Computed values

| compound | space group | functional | C44 [GPa] | ν (Hill average) | aggregate compressional wave velocity V_P [km s⁻¹] | polycrystalline transverse sound velocity [km s⁻¹] | elastic Debye temperature θ_D [K] |
|---|---|---|---|---|---|---|---|
| Ta4BC | I422 | PET-OMAD-S (machine-learned potential) | 145.1 | 0.260 | 5.351 | 3.047 | 428.7 |
| rhombohedral ZnMgGe2O6 | R3 | rigid-ion Morse (force field) | 59.99 | 0.295 | 7.433 | 4.005 | 621.4 |